DFT results

With LDA, we obtain for C2GeO2S2Si3 [P1, #1] (remark: doubtful: it includes the strain energy of another functional's geometry) an excess enthalpy over a mechanical mixture of Cc Ge2COS and Cc Si2COS of 5.805 meV atom⁻¹.